Formula	Symmetry	Case	Theory	Result
Zn₉Sc₂Ca (100)	C2/m	8.5 Å film	SG4	density of states within about 0.2 eV of the Fermi level 0.683 states/eV per atom
Ru₆TaTi	P4/mmm	neutral ruthenium-on-tantalum antisite (Ru_Ta), 32-atom cell	PBEsol	density of states within about 0.4 eV of the Fermi level 1.122 states/eV per atom
wurtzite-stannite Cu₂MgSiSe₄	-	substitutional manganese on the copper site (Mn_Cu), 1 in 8	r2SCAN+rVV10	net spin moment of the cell 4.074 μB; largest spin moment on one atom 4.058 μB
NaLi2AcP2	P-3m1	neutral Li vacancy, 54-atom cell, from the pure elements	PBEsol	formation energy 1.73 eV